According to DFT-LDA, Bi2Sb2TeSe5 in Pm, #6 (remark: doubtful: it includes the strain energy of another functional's geometry) has a BiSbTe3–BiSbSe3 mixing energy (R3m endmembers as reference) of -6.306 meV/atom.